Task: estimate the PBEsol result for Ba2Ge2AsP3 in #5.
Answer: volume 26 Å³/atom

Q: What does optB86b-vdW give for Al3Ga4P3Sb4 in #8?
A: The theoretical energy of the lowest unoccupied state relative to the highest occupied state is 0.000 eV.

Q: What does PET-MAD-S 1.6 (machine-learned potential) give for a neutral S vacancy (site 3 of 6) in Mg3Cd5S6Se2 in Cm (32-atom cell, from the pure elements)?
A: The defect formation enthalpy ΔH_f is 3.1 eV.

Task: estimate the LDA result for a (110) slab of Ni4Si in #87 (film thickness 15.3 Å) (remark: doubtful: it includes the strain energy of another functional's geometry).
Answer: γ_surf 2.9 J m⁻²

Task: estimate the HSE06 result for a (100) slab of perovskite HfCaS3 (film thickness 10.4 Å).
Answer: EA 4.0 eV

Task: estimate the PBEsol result for neutral Cu_S (5-fold site) in CuThKS3 in #63 (cell size N_atoms = 36).
Answer: total magnetization of the cell 1 Bohr magnetons and largest atomic spin magnetic moment 0.101 Bohr magnetons

Q: What does HSE06 give for Bi substituting for Nb in La3NbO7 in Cmcm (1 in 4)?
A: The energy of substitution is 7.3 eV.

Task: estimate the TM result for Rh2Mn3Se8 in #12 (remark: not the ground state; doubtful: the average over energy may be far from the value at the Fermi level itself, and can even change the other way).
Answer: DOS near E_F (about ±0.4 eV) 0.282 states/eV per atom and spin polarization near the Fermi level 32.44 %

Task: estimate the OFR2 result for Fe_Mo in Mo2WZrS8 in #187 (sublattice concentration 1/6).
Answer: DOS near E_F (about ±0.4 eV) 0.247 states/eV per atom, spin polarization near the Fermi level 28.48 %, total magnetization of the cell 1.936 Bohr magnetons and largest atomic spin magnetic moment 1.315 Bohr magnetons

Q: What does vdW-DF-C09 give for a (110) slab of half-Heusler NiTiSb (film thickness 10.4 Å)?
A: The workfunction is 4.1 eV.

Q: What does PET-OMat-S (machine-learned potential) give for neutral Hf_Al (site 2 of 2) in Al3Au2IrZrHf2 in #38 (36 atoms per supercell, pure elements as reference)?
A: The defect formation enthalpy ΔH_f is 1.1 eV.

Q: What does r2SCAN0 give for As_S in HgCd2S2Se in #119 (sublattice concentration 1/10) (remark: doubtful)?
A: The theoretical maximum bandgap in the neighbourhood of the Fermi energy is 0.883 eV, the theoretical energy of the lowest unoccupied state relative to the highest occupied state is 0.883 eV and the total magnetization of the cell is 1 Bohr magnetons.

Task: estimate the PBEsol result for S_O in TlNa2PO4 in #121 (sublattice concentration 1/16).
Answer: energy of substitution 2.7 eV

Q: What does LDA give for CuMo in #123?
A: The volume is 13 Å³/atom.

Q: What does PBEsol give for ScCsGeBr6 in #149?
A: The Voigt–Reuss–Hill shear modulus is 4.60 GPa, the VRH Young's modulus is 12.40 GPa, the single-crystal elastic constant C11 is 24.49 GPa, the single-crystal elastic constant C12 is 13.92 GPa and the single-crystal elastic constant C13 is 9.85 GPa.

Q: What does MACE-MPA-0 (machine-learned potential) give for GaAuTi4C2 in #187?
A: The formation energy from the elements is -0.7 eV per atom.